Calculated properties

crystal	system	functional	remark	Al 2p3/2 binding energy shift relative to the substrate peak [eV]
bare α-Al2O3 (0001) substrate	surface Al atom (bonded to 5 O; 1.6 Å below the adsorbate-free surface's top heavy atom) beside reacted MoF6 (split into F4Mo (on Al and O) and 2 × F (on Al)), areal coverage of 0.73 per square nanometer	PBEsol ΔSCF on r²SCAN+rVV10 geometries	its lab check passed, but had no case like this; other products may be lower	0.75